Simulation summary

gaseous NbH3⁺ (doublet, cation of: niobium trihydride) was studied in ωB97X-D3(BJ), where its Hirshfeld charge on the Nb atom equals 1.19 e, its least positive Hirshfeld charge on one H atom equals -0.07 e, its most positive Hirshfeld charge on one H atom equals -0.06 e, its Hirshfeld spin population on the Nb atom equals 1.00, its lowest Hirshfeld spin population on one H atom equals -0.01 and its highest Hirshfeld spin population on one H atom equals 0.00.

Within r²SCAN, a Zn atom (bonded to 4 O at 1.86 to 2.19 Å) in amorphous indium gallium zinc oxide with an atomic ratio of In:Ga:Zn = 2:2:1 (defect-free, quenched sample 1) (remark: such values missed their lab check; a learned potential made the glass) is found to have a quadrupole coupling C_Q of ⁶⁷Zn of 37.9 MHz and a field-gradient asymmetry η of 0.50.

an AbA BcB CaC AbA BcB CaC homostructure of 6 MoSe2 layers (sites lettered from the bottom, anions in capitals) was studied in r2SCAN+rVV10 (remark: not checked against measurements), where its valence band maximum relative to the vacuum above (at Γ) equals -5.301 eV, its share of the valence band maximum on layer 1 from the bottom equals 0.00 %, its share of the valence band maximum on layer 2 from the bottom equals 1 %, its share of the valence band maximum on layer 3 from the bottom equals 7 %, its share of the valence band maximum on layer 4 from the bottom equals 28 % and its share of the valence band maximum on layer 5 from the bottom equals 46 %.

Within r2SCAN with a full core hole, an O atom (neighbours In at 2.14 Å (which has 5 O), In at 2.18 Å (5 O), In at 2.22 Å (4 O), In at 2.23 Å (5 O); 2.48 Å from the defect) at an O vacancy (charge 0; the missing O was bonded to 3 In; nearest metals In at 1.5 Å, In at 1.9 Å, In at 2.9 Å, In at 3.5 Å and In at 3.7 Å) in amorphous indium gallium zinc oxide with an atomic ratio of In:Ga:Zn = 4:1:1 (1 eV broadening, energy scale calibrated to ZnO's measured peak) (remark: such values missed their lab check; a learned potential made the glass; the structure isn't a minimum in HSE06) is found to have an onset of the O K-edge absorption (where the cross-section reaches 0.25 Mb) of 531.42 eV, a centroid of the O K-edge absorption (over 528 to 548 eV) of 538.30 eV, a peak energy of the O K-edge absorption (1st of 2 peaks) of 533.2 eV and a peak energy of the O K-edge absorption (2nd of 2 peaks) of 539.5 eV.